First-principles data

Crystal; Space group; Method; Formation energy per atom [eV atom⁻¹]; expt.
AlB2-type tantalum diboride; -; PBE; -0.65; formation enthalpy -209.2 kJ/mol (hexagonal, 298 K)
MgBeSi2N4; I-4; PBE; -1.08; -
Cd2(CN2)F2; C2/m; r²SCAN; -1.04; -
LiHfTiO4; Imma; r²SCAN; -3.19; -